Computed values

Task: estimate the RPBE result for Cl diffusion in fcc Ag (bulk) (remark: the same calculation in r2SCAN missed its lab check).
Answer: migration energy of the substitutional chlorine–silver vacancy complex 0.65 eV and migration barrier of the Cl interstitial or interstitialcy 0.20 eV